Calculated properties

a mean-field microkinetic model on r²SCAN+rVV10//rev-vdW-DF2 (worse than guessing on published processes) predicts that thermal ALD of Ni2Si on Ni-terminated δ-Ni2Si(100) (axes b < a < c) from Ni(Me-amd)2, then Si2H6 (doses: 10 Pa for 2 s then 100 Pa for 10 s, with 5 s purges, Me-amd: N,N'-dimethylacetamidinate) (remark: this model missed its lab check; growth from the precursor alone may be false; the precursor already loosens a ligand as it lands; the model has no sink for the precursor's carbon, so any that stays limits growth; saturation is unsure, as dense layers rebuild the surface; unlimited, CVD-like growth from an endless supply of gas, off the film's composition, with solid Si3N4 favoured) has a net Ni growth per cycle (200 °C) of 15000 atoms/nm² and a net Si growth per cycle (200 °C) of 14000 atoms/nm².
a mean-field microkinetic model on r²SCAN+rVV10//rev-vdW-DF2 (worse than guessing on published processes) predicts that Ni(iPr-dad)2/(CH3)2NNH2 thermal ALD of Ni on Ni(111) (doses: 10 Pa for 2 s then 100 Pa for 10 s, with 5 s purges, iPr-dad: 1,4-diisopropyl-1,4-diazabutadiene) (remark: this model missed its lab check; the model has no sink for the precursor's carbon, so any that stays limits growth; saturation is unsure, as dense layers rebuild the surface; no growth of Ni, with solid C favoured; that may be false, as this functional puts deposition too far uphill) has a net Ni growth per cycle (100 °C) of 0.00 atoms/nm², a net Ni growth per cycle (200 °C) of 0.00 atoms/nm², a net Ni growth per cycle (300 °C) of 0.00 atoms/nm² and a net Ni growth per cycle (400 °C) of 0.00 atoms/nm².
a mean-field microkinetic model on RPBE//rev-vdW-DF2 (worse than guessing on published processes) gives thermal ALD of NiSi on Ni/Si-terminated NiSi(010) (axes b < a < c) from Ni(acac)2, then SiHCl3, then H2 (doses: 10 Pa for 2 s then 100 Pa for 10 s then 100 Pa for 10 s, with 5 s purges, acac: acetylacetonate) (remark: this model missed its lab check; may include a sideways shift of the top layer, which this method favours; the precursor already loosens a ligand as it lands; the model has no sink for the precursor's carbon, so any that stays limits growth; some by-products' volatility is assumed; saturation is unsure, as dense layers rebuild the surface; no growth of NiSi, with solid SiO2 favoured; that may be false, as this functional puts deposition too far uphill) a net Ni growth per cycle (200 °C) of 0.00 atoms/nm², a net Si growth per cycle (200 °C) of 0.00 atoms/nm², a net Ni growth per cycle (400 °C) of 0.048 atoms/nm² and a net Si growth per cycle (400 °C) of 0.023 atoms/nm².